Crystal, Symmetry, Method, Result
TiIr5, Cmmm, PET-OMat-S (machine-learned potential), volume 15 Å³/atom
In2GaAlSb4, I-42m, PET-MAD-S 1.6 (machine-learned potential), elastic constant C44 30.73 GPa; Poisson's ratio (Hill average) 0.280; Vickers hardness (empirical estimate) 3.501 GPa; longitudinal speed of sound in a polycrystal 3.795 km/s; transverse speed of sound in a polycrystal 2.097 km/s; elastic Debye temperature 219.1 K
In2Ga2P3As, Fmm2, GW (G₀W₀@r2SCAN), calculated band gap 1.5 eV
RuPtCuAl3, I4/mmm, DFT (r2SCAN), volume 13 Å³/atom
GaIn4As3Bi2, R3m, PET-MAD-S 1.6 (machine-learned potential), elastic constant C44 21.30 GPa; Poisson's ratio (Hill average) 0.289; longitudinal speed of sound in a polycrystal 3.533 km/s; transverse speed of sound in a polycrystal 1.923 km/s; elastic Debye temperature 203.4 K
BaPt3, R-3m, SOGGA11, formation energy -0.6 eV/atom
Zr2AgAl3, R-3m, PET-OMat-S (machine-learned potential), bulk modulus 111 GPa
PbGeCl2I2, P-1, DFT (LDA), calculated smallest direct gap 2.215 eV